First-principles data

formula & symmetry & system & method & remark & result \\
\hline
Cl-adsorbed Mo(110) (θ = 7.2 Cl/nm², initially adsorbate-free surface) & - & removal of one surface atom as MoCl4(g), 0.84 nm² surface cell & rev-vdW-DF2//r2SCAN+rVV10 & not checked against measurements; an upper bound & energy cost of removal at the easiest site found, with any ligands abstracted from the surface 8.89 eV \\
tausonite (strontium titanate) & - & carbon atom occupying an oxygen lattice site, at the chemical-potential limit giving the lowest formation energy, Δμ(C) = 0 eV, Δμ(O) = -4.55 eV (elemental references) & r2SCAN with HSE06 band edges & not checked against measurements & formation energy in the +4 charge state with the Fermi level at the valence band maximum -6.90 eV; formation energy in the +2 charge state with the Fermi level at the valence band maximum -1.41 eV; formation energy in the +1 charge state with the Fermi level at the valence band maximum 1.05 eV; formation energy in the 0 charge state with the Fermi level at the valence band maximum 3.90 eV; formation energy in the -1 charge state with the Fermi level at the valence band maximum 6.22 eV; formation energy in the -2 charge state with the Fermi level at the valence band maximum 8.66 eV \\
Sn + Hg system (two neutral atoms in free space) & - & ΔE = E_pair − ΣE_atom, lowest electronic state identified & scalar-relativistic LDA & not checked against measurements & interaction potential at an internuclear distance of 2.6 Å -0.907 eV \\
MgO in the rock-salt structure with Be occupying 1 of the 16 Mg sites in the cell & - & (001) film, -2% epitaxial strain, Cm phase & GGA-PBEsol & not checked against measurements & lowest zone-centre optical mode frequency (32-atom cell, LO–TO splitting neglected) 175 cm^-1; frequency of the hardest optical Γ mode in the 32-atom cell with no LO-TO correction 674 cm^-1 \\
hydroxylated (101) surface of α-cristobalite SiO2, 4.9 OH nm⁻², all single silanols & - & reaction O-Sn(NMe2)3* + OH → O-Sn(NMe2)2(NMeCH2)* + H2O (hydrogen abstraction by a radical; following O-H* + Sn(NMe2)4 → O-Sn(NMe2)3* + HNMe2; the grafted Sn is bonded to one O of the surface), 1.63 nm² surface cell & HSE06-D3(BJ)//r2SCAN+rVV10 & not checked against measurements; depends on whether the radical takes a hydrogen bond; the surface has already gained unpaired spins & activation barrier relative to the adsorbed state 0.69 eV; overall kinetic barrier for reaction and desorption (largest cumulative climb between any state and a later one) 0.70 eV \\
the reaction MoH2(Cp)* → MoH2* + (Cp)* on Si-terminated Mo3Si(110) & - & - & r2SCAN+rVV10//rev-vdW-DF2 & this method puts whole depositions too far uphill & reaction energy for separately adsorbed reactants and products 1.83 eV \\
amorphous In-Ga-Zn oxide (In:Ga:Zn = 2:1:2) & - & Zn atom (bonded to 4 O; 3.74 Å from the defect) at an O vacancy holding one H (charge +1; as H on metal; the missing O was bonded to 1 In, 1 Ga and 1 Zn; nearest metals Ga at 1.6 Å, Zn at 2.0 Å, In at 2.4 Å, Zn at 3.5 Å and Zn at 3.7 Å) & HSE06 on r2SCAN geometries & such values missed their lab check; a learned potential made the glass & C_Q (e²qQ/h) of ⁶⁷Zn -22.6 MHz \\
elementary step CH3C(CH2)NC(CH3)NC(CH2)CH2* + * → CH3C(CH)NC(CH3)NC(CH2)CH2* + H* on Cu(111) & - & - & harmonic transition-state theory on optB88-vdW//rev-vdW-DF2 & the same calculation in rev-vdW-DF2 missed its lab check on barriers & log10 of the rate constant of the forward reaction in s⁻¹ at 200 °C 0.9; log10 of the rate constant of the forward reaction in s⁻¹ at 300 °C 3.0; log10 of the rate constant of the forward reaction in s⁻¹ at 400 °C 4.5; log10 k_b (s⁻¹ per site, unit coverages) at 300 °C 6.9 \\
clean ruthenium (0001) surface & - & reaction [C6H15O3Si]* + Hf(OtBu)4 → OtBu* + [C6H15O3Si]Hf(OtBu)3* (Hf(OtBu)4 = tetrakis(tert-butoxo)hafnium) at a full inhibitor layer of trimethoxy(propyl)silane (bound by Si(nPr)(OMe)3 → SiC6H15O3* + ½ H2; 1.9 per nm²), less one molecule per cell,, 1.57 nm² supercell & optB88-vdW//r2SCAN+rVV10 & not checked against measurements; an unconfirmed saddle & transition-state energy relative to the separated reactants 0.82 eV; activation energy from the adsorbed state 2.35 eV \\
low-density non-crystalline InGaZnO4 (mass density 5.24 g/cm³) & - & In atom (with a share of the trapped electrons; neighbours O at 2.08, 2.16 and 2.22 Å; nearest metal In at 2.86 Å; 2.65 Å from the defect) at interstitial H (charge -1; as a hydroxyl; nearest metals Zn at 2.4 Å, In at 2.6 Å, In at 3.0 Å, Ga at 3.2 Å and Ga at 3.2 Å) & LAK ΔSCF on r2SCAN geometries & not checked against measurements; a learned potential made the glass; metals trap two of the electrons, and in HSE06 such forms are almost never as stable as charge +1; includes a lasting rearrangement of the glass; without the cell's charged background, about 0.2 eV higher per unit of positive charge & core-electron binding energy shift ΔCEBE of In 3d from the In mean in the defect-free film 0.23 eV \\
Al,Y-codoped polar orthorhombic (Pca2_1) Hf0.5Zr0.5O2 with Al on 3.12% and Y on 3.12% of the cation sites and compensating vacancies on 1.56% of the O sites & - & no applied stress, random alloy modelled by one Hf15Zr15AlYO63 SQS, single-domain, axis convention: 1 the longest axis, 3 parallel to P on the fluorite-referenced branch & GGA-PBEsol & not checked against measurements & piezoelectric tensor component d33 -2.2 pm/V; piezoelectric tensor component d31 -3.0 pm/V; piezoelectric tensor component d32 -2.2 pm/V; piezoelectric tensor component d15 -2.5 pm/V; piezoelectric tensor component d24 10.4 pm/V; substrate-clamped piezoelectric response d33,f along c -3.86 pm/V \\
β-Si3N4(0001) surface bearing 6.0 OH and 6.0 NH per nm², with adsorbed CHF3 & - & intact molecule, surface coverage 0.67 nm^-2 & RPBE-D3//r2SCAN+rVV10 & not checked against measurements; the surface is metastable, as it has a lower form & adsorption energy, defined as E(adsorbate/surface) − E(surface) − E(free adsorbate) -0.21 eV \\
rearranged hydroxylated h-La2O3(0001) (OH-terminated) + 1.7 adsorbed HCl/nm² & - & removal of one surface atom as H2O(g), 1.20 nm² surface cell & r2SCAN+rVV10 & not checked against measurements; a rebuilt layer, which a real surface needn't reach; an upper bound & energy cost of removal at the easiest site found, with any ligands abstracted from the surface 1.75 eV \\
the gas-phase ion-pair formation e⁻ + HfCl4 → HfCl3⁺ + Cl⁻ + e⁻ & - & - & CCSD(T)//ωB97X-D3(BJ) & not checked against measurements & thermodynamic threshold energy at 0 K 9.47 eV \\
2H-tungsten diselenide & P63/mmc & silicon atom occupying a selenium lattice site & DD-RSH-CAM & - & luminescence band width at room temperature for capture of an electron by the defect with charge 0 0.29 eV \\
LiPt & P-6m2 & no grain boundaries, completely diffuse surface scattering, orientation average & RPBE + a Boltzmann size-effect model & not checked against measurements; its bulk resistivity comes from a calculation that missed its lab check & square-wire resistivity at 295 K and 5 nm linewidth 40.5 μΩ-cm; square-wire resistivity at 295 K and 10 nm linewidth 23.5 μΩ-cm; square-wire resistivity at 295 K and 20 nm linewidth 14.8 μΩ-cm; square-wire resistivity at 295 K and 50 nm linewidth 9.55 μΩ-cm \\
exit-channel complex of the gas-phase MoF5 + H → MoF4 + HF abstraction & - & in the S = 1 spin state & ωB97X-D3(BJ) & - & distance between the Mo and F atoms whose bond is broken in the reaction 2.35 Å; Mo–F Mayer BO (bond cleaved in the reaction) 0.20; hydrogen–fluorine distance for the bond that the reaction forms 0.94 Å; MBO(H–F) for the bond formed during the reaction 0.91 \\
B at the Σ7 (321)[-111] symmetric tilt grain boundary in bcc W & - & interstitial, 2.66 solute atoms per nm² & r2SCAN + Landauer transport & this method missed its lab check on pure metals' clean boundaries; the solute changed the boundary's structure; may not be converged & ΔRA relative to the clean boundary 0.17 fΩ m²; area-specific resistance 1.34 fΩ m²; R̄ 52.7 %; specific Landauer conductance (per unit area) 0.3920 ×10¹⁵ S/m² \\
slab model of the monoclinic ZrO2 (111) surface (P21/c, free-standing, 5 cation layers) & - & after adsorption of 4 H2O per 49 Å² on each of the two surfaces & r2SCAN+rVV10 & not checked against measurements & layer-resolved ECoN averaged over both slab faces, cation layer 1 from the surface 6.7; layer-resolved ECoN averaged over both slab faces, cation layer 2 from the surface 6.7; layer-resolved ECoN averaged over both slab faces, cation layer 3 from the surface 6.7 \\
elementary step PH3* + * → PH2* + H* on Rh(211) & - & - & optB88-vdW//rev-vdW-DF2 & not checked against measurements & reaction energy for separately adsorbed reactants and products -0.88 eV \\
surface decomposition of CCCC(C)O* to CCCCC* + O* on the Al termination of θ-CuAl2(001) & - & - & rev-vdW-DF2 & the surface itself rearranges & C-O bond length in the transition state (breaking bond) 1.84 Å; magnitude of the imaginary frequency at the transition state in the rigid-slab approximation 395 cm^-1; Bader charge on the adsorbate in the transition state (net) -4.69 e; zero-point vibrational energy correction to the forward reaction barrier -0.06 eV \\
TiAl & P4/mmm & free-standing 0.92 nm thick (111) film, indices of the four-atom cell, 4 atomic layers, 300 K, current along [1-10] & RPBE on rescaled r2SCAN geometries & not checked against measurements; functionals differ widely on its moments & ballistic conductance per unit width for a Fermi level shift of -0.2 eV 6.48 G₀/nm; ballistic conductance per unit width for a Fermi level shift of -0.1 eV 5.95 G₀/nm; ballistic conductance per unit width for a Fermi level shift of +0.1 eV 7.32 G₀/nm; ballistic conductance per unit width for a Fermi level shift of +0.2 eV 6.86 G₀/nm \\
yttrium aluminum garnet (YAG) & - & tungsten atom occupying an yttrium lattice site & HSE & - & E_ZPL (electron capture, initial charge +2) 3.32 eV; Franck–Condon relaxation energy on electron trapping by the +2 charge state 1.33 eV; mean energy of the phonons coupled to electron capture by a center of charge +2 72 meV; lower bound on the HR factor for electron capture at charge +2 18.4; classical electron capture barrier ΔE_b (initial charge +2) 0.74 eV; PL peak position for radiative electron capture by the +2 charge state 1.99 eV \\
reaction of NbBr5 with N2H4 to form Nb(NH2NH)Br4 and HBr in the gas phase & - & - & transition-state theory with Eckart tunneling on ωB97M-V//ωB97X-D3(BJ) & this method missed its lab check on rates; overstated, as the saddle lies below the reactants & log10 of the per-collision reaction probability at 100 °C in the high-pressure limit -1.5; log10 of the per-collision reaction probability at 200 °C in the high-pressure limit -2.5; log10 of the per-collision reaction probability at 300 °C in the high-pressure limit -3.2; log10 of the per-collision reaction probability at 400 °C in the high-pressure limit -3.7 \\
AlMe2Cl adsorbed on bare β-Ga2O3(010) & - & intact molecule, surface coverage 0.73 nm^-2 & RPA@PBEsol//r2SCAN+rVV10 & not checked against measurements; counts from the monomer, though the vapour can be largely dimers; the surface is metastable, as it has a lower form; at best metastable, as a reacted form is lower in r2SCAN+rVV10 & adsorption energy, defined as E(adsorbate/surface) − E(surface) − E(free adsorbate) -2.74 eV \\
gaseous Mg(vinyl)2⁻ & - & doublet, anion of: divinylmagnesium & ωB97X-D3(BJ) & - & E_ZPE 2.191 eV \\
non-crystalline SiO2 with 1 mol of OH per 6 mol of Si (simulation cell Si36O75H6) & - & reaction Si-OH + H2 → Si-H + H2O of one molecule with one Si-OH bond, one typical bond, r(Si–O) = 1.61 Å, CN(attacked Si) = 4 O, CN(leaving O) = 1 H + 1 Si, θ at O = 127° relative to the bond & r2SCAN+rVV10 & this method missed its lab check on reaction energies; the glass is a bond-switching model & overall reaction energy from the separated molecule and glass to the reacted glass and gaseous by-product (negative if exothermic) 1.22 eV \\
Mn + Ir system (two neutral atoms in free space) & - & lowest-energy state found, classical scattering from the repulsive branch, as a function of c.m. collision energy & scalar-relativistic LDA & not checked against measurements & σ_MT(E = 100 eV) 3.94 Å²; σ_MT(E = 300 eV) 2.64 Å²; σ_MT(E = 1000 eV) 1.55 Å²; σ_MT(E = 3000 eV) 0.863 Å² \\
isolated slab with 6 metal-atom layers built from bulk P42/nmc HfO2 in the (110) orientation & - & indexing cell 3.6 Å × 3.6 Å × 5.2 Å, HF uptake of 1 per 26 Å² per side & PBEsol on r2SCAN+rVV10 geometries & not checked against measurements; it may have no barrier to the lower form; only metastable & γ_surf (mean of both faces, relative to the crystal and free HF at 0 K) 0.50 J/m^2; formation energy relative to monoclinic P21/c bulk and gas-phase HF at 0 K 271.0 meV per cation \\
hydroxylated (0001) surface of wurtzite ZnO with 5.6 bridging OH groups per nm² & - & surface O atom (bonded to 3 Zn, and to In of the adsorbate; 0.1 Å below the adsorbate-free surface's top heavy atom) beside the adsorbed product of the step O-H* + InMe3 → O-InMe2* + CH4, surface coverage 0.92 nm⁻² & PBEsol ΔSCF on r2SCAN+rVV10 geometries & its lab check passed, but had no case like this; the slab has an unscreened polarization field; the slab's own field lowers the top's lines by roughly 0.2 eV against the substrate's; the product may have lower forms & O 1s core ionization energy (relative to the vacuum level of the surface with no adsorbate, calibrated using one experimental peak) 532.66 eV; XPS chemical shift of O 1s from the substrate component -0.87 eV \\
4H-SiC(0001) with 3.1 Cl atoms/nm² in place of OH in an initial monolayer of one OH per surface Si & - & reaction OH(surface) + HCl(g) → Cl(surface) + H2O(g), 0.98 nm² surface cell & rev-vdW-DF2//r2SCAN+rVV10 & r2SCAN+rVV10 missed its lab check on metals; on the hexagonally stacked one of this polytype's two terraces; the starting surface has a lower form & average reaction energy from zero to this coverage 0.40 eV; mean reaction energy between 1.0 nm⁻² and this coverage 0.41 eV \\
single Sb-for-Al substitution 4.2 Å under the mixed Al–Ni termination of NiAl(110) & - & - & rev-vdW-DF2 & this method missed its lab check on pure metals & E_subst for Sb replacing Al, with μ(Sb) = E(SbH3, gas) − (3/2)E(H2, gas) and μ(Al) = E(solid Al) per atom 0.63 eV \\